{"formula": "AgSbTeS", "sg": "R3m", "xc": "DFT-HSE06", "computed direct gap Eg^dir [eV]": 1.47, "computed band gap including spin-orbit coupling [eV]": 0.35}